Computed values

With r²SCAN+D4, we obtain for neutral antisite B on the Al sublattice (B_Al) in magnesium aluminum boride Mg3AlB8 in P6/mmm (pure-element reservoirs, 48-atom supercell) (remark: doubtful: it includes the strain energy of another functional's geometry) an E_form of 3.2 eV.

Calculations on TiNi8 in I4/mmm with MEAM (force field) yield a lowest zone-center optical phonon frequency (negative if imaginary) of 168.3 cm^-1.